Calculated properties

| Formula | Case | Method | Remark | Result |
|---|---|---|---|---|
| F-terminated Si(111) with one F per top-layer Si atom | etch step (*Si)3Si• + COF2(g) → (*Si)3SiF + COF(g) (the dangling bond taking F from COF2), cell area 1.15 nm² | r2SCAN+rVV10 | - | zero-point vibrational energy correction to the barrier from the adsorbed state -0.09 eV; zero-point contribution to the energy of the transition state above the separated reactants -0.07 eV; ΔZPE of adsorption before reaction 0.02 eV; zero-point energy correction to the reaction energy, from separated reactants to separated products -0.08 eV |
| amorphous SiO2 with 4.1 F per nm² | ligand transfer F* + Hacac → acac* + HF, which hands acac to a top Si atom (originally bonded to 3 O and 1 F), 1.45 nm² cell | r2SCAN+rVV10 | one patch of a glass that a learned potential made | zero-point vibrational energy correction to the barrier from the adsorbed state -0.05 eV; zero-point contribution to the energy of the transition state above the separated reactants -0.02 eV; ΔZPE of adsorption before reaction 0.02 eV; zero-point energy correction to the reaction energy, from separated reactants to separated products -0.04 eV |
| otherwise H-covered Si(001)-2×1 with rebonded SB steps | reaction Si2H6(g) → SiH3* + SiH3* (dissociative adsorption; SiH3 goes to the Si atom and SiH3 to the Ge atom) at two neighbouring rebonded atoms at a step's foot (bare Si and bare Ge), 4.73 nm² cell | r2SCAN+rVV10 | - | zero-point correction to E_a from the adsorbed state 0.00 eV; zero-point vibrational contribution to the energy of the activated complex, relative to the separated reactants 0.01 eV; zero-point correction to E_ads before reaction 0.01 eV; ΔE_ZPE of the product state, referenced to the separated reactants 0.04 eV |